compound & symmetry & system & functional & remark & result & observed \\
\hline
As1 Sc2 Se1 & #166 & spin-orbit: if heavy & r²SCAN & - & phonon-limited resistivity at 300 K along the best direction in r2SCAN, with any correction for spin-orbit coupling 17.68 μΩ cm; ratio of the highest to the lowest resistivity by direction in r2SCAN, with any correction for spin-orbit coupling 1.25; phonon-limited resistivity at 77 K by Ziman's formula 2.24 μΩ cm; rise of the phonon-limited resistivity with temperature at 300 K in r2SCAN, with any correction for spin-orbit coupling 0.377 % per K; Drude lifetime of the electrons at 300 K in r2SCAN, with any correction for spin-orbit coupling 12.4 fs; plasma energy in r2SCAN, with any correction for spin-orbit coupling 4.57 eV & - \\
Cr9O14 & R32 & - & r2SCAN+U & - & shear modulus 77 GPa; Young's modulus 203 GPa & - \\
TlAgZn2As2S6 & I-42m & (112) surface & r²SCAN & may be polar & surface energy 0.38 J/m² & - \\
NaNbO3 & P-31c & - & r2SCANh & - & net moment 0.00 μB per atom & - \\
LiTaI6 & R-3 & - & HSE & - & computed least direct gap 1.45 eV & - \\
Fe2 S3 Zn1 & #36 & - & r²SCAN & - & net moment 0.00 μB per atom & - \\
Nb2O5 & C2 & - & HSE & - & lattice thermal conductivity along a at 300 K by the Boltzmann equation in HSE06 3.38 W/(m K); lattice thermal conductivity along b at 300 K by the Boltzmann equation in HSE06 4.22 W/(m K); lattice thermal conductivity along c at 300 K by the Boltzmann equation in HSE06 1.81 W/(m K); free path beyond which half of the heat is carried at 300 K by the Boltzmann equation in HSE06 8.4 nm; mean lattice thermal conductivity with one isotope of each element at 300 K by the Boltzmann equation in HSE06 3.41 W/(m K); share of the heat-carrying phonons' scattering that is by four-phonon collisions at 300 K by the Boltzmann equation in HSE06 24.1 % & Nb2O5 (amorphous): thermal conductivity 1 W/(m K) (film, 298 K, before heating, picosecond thermoreflectance) \\
O6 Rh2 W1 & #136 & - & r2SCAN+U & - & bulk modulus 257 GPa & - \\
Al1 Cl9 Hg4 Tl2 & #2 & - & HSEsol & - & volume 32.3 Å³ per atom & - \\
F4 Li1 Sc1 & #88 & temperature: 300 & HSE & - & lattice thermal conductivity along c at 300 K by the Boltzmann equation in HSE06 4.38 W/(m K) & - \\
Mo1 S2 Te2 Zr1 & #164 & - & rev-vdW-DF2 & - & volume 23.9 Å³ per atom & - \\
Ac2 O2 S1 & #164 & temperature: 300 & Boltzmann equation in r2SCAN & - & mean lattice thermal conductivity in r2SCAN at 300 K 11.8 W/(m K); lattice thermal conductivity in its worst direction at 300 K by the Boltzmann equation in r2SCAN 8.63 W/(m K); ratio of the best direction's lattice thermal conductivity to the worst's at 300 K by the Boltzmann equation in r2SCAN 1.56; mean width of the phonons, as a share of their frequency, at 300 K by the Boltzmann equation in r2SCAN 1.27 %; share of the lattice thermal conductivity that is tunnelling between modes at 300 K by the Boltzmann equation in r2SCAN 0.73 % & - \\
Bi2 Cd1 Te4 & #166 & - & r2SCAN+rVV10 & - & density 7.51 g/cm³; energy above competing phases 20 meV/atom; cohesive energy 2.67 eV/atom & - \\
Cs3Sc(BO3)2 & P21 & (101) surface & r²SCAN & - & surface energy 0.27 J/m² & - \\
K2Na5F & P-3m1 & - & r²SCAN & - & bulk modulus 9 GPa & - \\
O3 Pt1 Sr1 & #63 & - & HSE & - & computed band gap 2.88 eV & - \\
wurtzite HgS & #186 & - & r2SCAN+rVV10 & - & shear modulus 13 GPa; Young's modulus 37 GPa & - \\
Ag2 Ge3 Hg3 S6 & #119 & - & r2SCAN+rVV10 & - & density 6.63 g/cm³; energy above competing phases 87 meV/atom; cohesive energy 2.97 eV/atom; states at Fermi level 0.15 per eV per atom & - \\
Bi5 Ge3 O30 Pd2 Sb5 & #5 & - & r2SCAN+rVV10 & - & bulk modulus 160 GPa & - \\
GeSiBr & P-3m1 & - & rev-vdW-DF2 & - & net moment 0.00 μB per atom & - \\
Bi1 Br1 Dy1 Nd1 O4 & #99 & - & r²SCAN & - & energy of formation -2.84 eV per atom & - \\
Ga24 N26 O4 Zn7 & #44 & - & r²SCAN & - & density 5.42 g/cm³; energy above competing phases 82 meV/atom; cohesive energy 4.16 eV/atom & - \\
mitrofanovite Pt3Te4 & - & spin-orbit: if heavy & the Boltzmann equation for a metal (r2SCAN, scaled by Ziman's formula, with PBEsol's spin-orbit correction) & - & phonon-limited resistivity at 77 K by Ziman's formula in r2SCAN, with any correction for spin-orbit coupling 4.56 μΩ cm & - \\
9R diamond (C) & R-3m & - & r²SCAN & - & net moment 0.00 μB per atom & - \\